Computed values

PET-OMAD-S (machine-learned potential) predicts that VTaC2 (P4mm) has a bulk modulus of 293 GPa. mBEEF predicts that Mo3 Se2 Te6 Ti1 (P3m1) (+1% [1-100] uniaxial strain) has a calculated band gap of 0.00 eV.